Simulation summary

According to HSE06 on r2SCAN geometries, an H atom (neighbours Ga at 1.56 Å (which has 3 O); nearest O at 2.77 and 2.97 Å) at an O vacancy holding one H (charge 0; as H on metal; the missing O was bonded to 1 Ga and 2 Zn; nearest metals Ga at 1.7 Å, Zn at 2.8 Å, Zn at 2.8 Å, In at 3.0 Å and In at 3.6 Å) in amorphous InGaZnO4 of low density (4.75 g/cm³) (remark: a learned potential made the glass; this form is never the stable one in HSE06) has an atomic s spin population ρs in the PAW sphere of 0.003 electrons.